Calculated properties

At the RPBE level, a Si dangling bond with three Si back-bonds in the near-interface region of Si(001) covered by HfSiO4 (0.6 Å into the Si from interface 1, the upper (001) face of Si against HfSiO4, total charge 0, reaction: Si• + H2 → Si-H + H) (remark: one path at one site in one model; the same calculation in HSE06 missed its lab check) shows an asymptotic reaction energy (separated reactants to separated products) of 1.34 eV.